We ran rev-vdW-DF2 on Ra2Sb2Te3 in R-3m (remark: without spin-orbit coupling) and found that its theoretical electronic band gap is 0.0 eV.
When Sb (antimony) in R-3m is calculated with r2SCAN+D4, the shear modulus G is 14 GPa and the tensile modulus is 36 GPa. Experiment gives Sb (A7, R-3m) a shear modulus of 19.6 GPa. Experiment gives Sb (rhombohedral, R-3m) a Young's modulus of 78 GPa.
When the beryllium aluminum tin nitride BeAl2Sn2N4 in P21 is calculated with r2SCAN+rVV10, the V/N is 13 Å3/atom.
We ran r2SCAN+U on V4O7 (tetravanadium heptoxide) in P-1 and found that its density is 4.69 g/cm3 and its decomposition energy ΔE_d (compound minus competing phases) is -1 meV/atom.